Calculated properties

* CuAuGeSe₃ (P4/nmm): r²SCAN+rVV10 density 7.65 g/cm3, ΔE vs. competing phases 147 meV/atom, cohesive energy Ec 3.45 eV/atom, N(EF) 0.34 per eV per atom
* Ba₂La₂NbAs₅ (I4/mmm): DFT (r2SCAN) cell volume per atom 29.7 Å³/atom
* NiCoTe₃ (R3̄m): r²SCAN+rVV10 E_form -0.12 eV/atom
* Cr₂Ru₂O₁₁ (Pmmn): r²SCAN+U+rVV10 bulk modulus K 34 GPa
* LiGa₄PbAs₃ (P4̄3m): DFT (r2SCAN) computed bandgap 0.00 eV
* Cu₂NiCl₆ (C2/m): r²SCAN+U computed bandgap 0.98 eV
* CuWO₃ (P1̄): DFT (r2SCAN) density 7.31 g/cm3, ΔE vs. competing phases 37 meV/atom, cohesive energy Ec 5.89 eV/atom, N(EF) 0.09 per eV per atom
* BiFeO4 (I41md): hybrid DFT (HSE06) E (HSE06) 210 GPa, HSE06 shear modulus G 81 GPa, bulk modulus 175 GPa
* Sn₃₅Si₃₂Bi₁₀ (P3), NSP calculation: DFT (r2SCAN) cell volume per atom 29.6 Å³/atom
* Ca2CuSnGeAs (R3m): DFT (r2SCAN) bulk modulus K 58 GPa
* LaIn3O6 (P21/m): DFT (r2SCAN) net magnetization 0.00 μB/atom
* LaGeNbSe₅ (P4/nmm): r²SCAN+rVV10 cell volume per atom 25.9 Å³/atom